Ga3 V5 in I-4m2, tetragonal, (100) surface plane, film 5.5 angstroms in thickness | r²SCAN | density of states N(E) averaged over approximately EF ± 0.2 eV 1.015 states/eV per atom
Ba2Y2Bi2S in I4/mmm, (100) surface, 10.3 Å film | HSE12s | density of states N(E) averaged over approximately EF ± 0.2 eV 0.868 states/eV per atom
Mo6 Ta1 in R-3, rhombohedral | r²SCAN | density of states N(E) averaged over approximately EF ± 0.2 eV 0.483 states/eV per atom
Au2 Cu1 Zn4 in R-3m, rhombohedral, (0001) surface plane, film 13.6 angstroms in thickness | GGA-PBEsol | density of states N(E) averaged over approximately EF ± 0.2 eV 0.272 states/eV per atom
Ca1 Ge2 Ir1 Mn1 in I-4m2, tetragonal, (100) surface plane, film 4.0 angstroms in thickness | HSE | density of states N(E) averaged over approximately EF ± 0.2 eV 0.457 states/eV per atom | spin polarization near the Fermi level 15.67 % | largest atomic spin magnetic moment 4.283 μB
Ba3 Ga2 in C2/c, monoclinic, (110) surface plane, film 18.4 angstroms in thickness | rev-vdW-DF2 | density of states N(E) averaged over approximately EF ± 0.2 eV 0.772 states/eV per atom
Ru2PtNiAl4 in P4/mmm, (110) surface, 4.3 Å film | GGA-PBEsol (remark: doubtful) | density of states N(E) averaged over approximately EF ± 0.2 eV 0.812 states/eV per atom
Pt8Al in I4/mmm, (100) surface, 4.1 Å film | GGA-PBEsol | density of states N(E) averaged over approximately EF ± 0.2 eV 1.994 states/eV per atom